First-principles data

TiMoC in P3m1 by LDA (remark: doubtful: it includes the strain energy of another functional's geometry) → formation energy from the elements -0.5 eV per atom